{"compound": "LaPdIn2Si", "space_group": "Imm2", "method": "TM", "formation energy from the elements [eV atom⁻¹]": -0.61}
{"compound": "ScZr3", "space_group": "P4/mmm", "method": "r²SCAN-L", "remark": "doubtful: it includes the strain energy of another functional's geometry", "formation energy from the elements [eV atom⁻¹]": 0.04}
{"compound": "ordered Ba0.75Ca0.25Si2", "space_group": "R32", "method": "SCAN", "remark": "doubtful: it includes the strain energy of another functional's geometry", "formation energy from the elements [eV atom⁻¹]": -0.37}
{"compound": "YZnNiSn2", "space_group": "I-4m2", "method": "r2SCAN", "formation energy from the elements [eV atom⁻¹]": -0.36}
{"compound": "NbS", "space_group": "P-6m2", "method": "LDA", "formation energy from the elements [eV atom⁻¹]": -1.23}
{"compound": "ZrNiSi2", "space_group": "P4mm", "method": "HSE06", "formation energy from the elements [eV atom⁻¹]": -0.56}
{"compound": "Rb3GaF6", "space_group": "P-1", "method": "r2SCAN", "formation energy from the elements [eV atom⁻¹]": -3.04}
{"compound": "Ge4Si3C", "space_group": "Pm", "method": "r²SCAN+SOC", "formation energy from the elements [eV atom⁻¹]": 0.30}
{"compound": "V4WC4", "space_group": "I4/m", "method": "PET-OMAD-S (machine-learned potential)", "formation energy from the elements [eV atom⁻¹]": -0.51}
{"compound": "NbMo5Pt2", "space_group": "P-4m2", "method": "PET-OMat-S (machine-learned potential)", "formation energy from the elements [eV atom⁻¹]": -0.17}
{"compound": "YHBrI", "space_group": "P63mc", "method": "vdW-DF3-opt1", "formation energy from the elements [eV atom⁻¹]": -1.68}
{"compound": "ordered Sn2Se0.5S2.5", "space_group": "Pm", "method": "rVV10", "formation energy from the elements [eV atom⁻¹]": -0.48}
{"compound": "Cs2PtCl2Br2", "space_group": "Pmm2", "method": "vdW-DF3-opt2", "formation energy from the elements [eV atom⁻¹]": -1.46}
{"compound": "LiTl4F5", "space_group": "I4/m", "method": "r²SCAN+rVV10", "formation energy from the elements [eV atom⁻¹]": -2.15}
{"compound": "MgCa3O4", "space_group": "Cmmm", "method": "HSE06", "remark": "doubtful: it includes the strain energy of another functional's geometry", "formation energy from the elements [eV atom⁻¹]": -2.90}
{"compound": "ordered In0.75Ga0.25P0.25As0.75", "space_group": "Amm2", "method": "r2SCAN", "formation energy from the elements [eV atom⁻¹]": -0.37}
{"compound": "K2HfF4BrCl", "space_group": "Cm", "method": "r²SCAN+SOC", "formation energy from the elements [eV atom⁻¹]": -3.16}
{"compound": "Ba2SrMg2Sb4", "space_group": "C2/m", "method": "PET-OMAD-S (machine-learned potential)", "formation energy from the elements [eV atom⁻¹]": -0.88}
{"compound": "LiRhSe2", "space_group": "P-3m1", "method": "r2SCAN", "formation energy from the elements [eV atom⁻¹]": -0.88}
{"compound": "ZnZrO3 (zinc zirconate)", "space_group": "R3c", "method": "MACE-MPA-0 (machine-learned potential)", "formation energy from the elements [eV atom⁻¹]": -2.66}
{"compound": "ordered In0.75Al0.25As0.5P0.5", "space_group": "P3m1", "method": "PET-OMat-S (machine-learned potential)", "formation energy from the elements [eV atom⁻¹]": -0.28}
{"compound": "W5Ru3", "space_group": "Pm", "method": "SG4", "remark": "doubtful: it includes the strain energy of another functional's geometry", "formation energy from the elements [eV atom⁻¹]": 0.15}
{"compound": "BaLuO6Cl", "space_group": "P312", "method": "r2SCAN", "formation energy from the elements [eV atom⁻¹]": -1.38}
{"compound": "NiAs-type vanadium monosulfide", "method": "r2SCAN", "formation energy from the elements [eV atom⁻¹]": -1.03, "lab value": "formation enthalpy = -188 kJ/mol (B8, 298 K)"}
{"compound": "LiHg2TlSe3S", "space_group": "Cm", "method": "r2SCAN", "formation energy from the elements [eV atom⁻¹]": -0.50}
{"compound": "KPF6", "space_group": "R-3", "method": "optB88-vdW", "formation energy from the elements [eV atom⁻¹]": -2.90, "lab value": "KPF6 (phase not stated): formation enthalpy = -2337 kJ/mol"}
{"compound": "MoCo2NiAl2", "space_group": "I4mm", "method": "SevenNet-l3i5 (machine-learned potential)", "formation energy from the elements [eV atom⁻¹]": -0.38}
{"compound": "ScIn2Al", "space_group": "P4/mmm", "method": "r2SCAN", "formation energy from the elements [eV atom⁻¹]": -0.38}
{"compound": "Zr3SiSe", "space_group": "Cmcm", "method": "LDA", "remark": "doubtful: it includes the strain energy of another functional's geometry", "formation energy from the elements [eV atom⁻¹]": -0.91}
{"compound": "ordered In0.4Al0.6P", "space_group": "R-3m", "method": "r2SCAN", "formation energy from the elements [eV atom⁻¹]": -0.24}
{"compound": "ordered MgHf0.5Zr0.5Au2", "space_group": "P4/mmm", "method": "r2SCAN", "formation energy from the elements [eV atom⁻¹]": -0.62}
{"compound": "Y3IrZn2Al3", "space_group": "P-62m", "method": "TM", "remark": "doubtful: it includes the strain energy of another functional's geometry", "formation energy from the elements [eV atom⁻¹]": -0.60}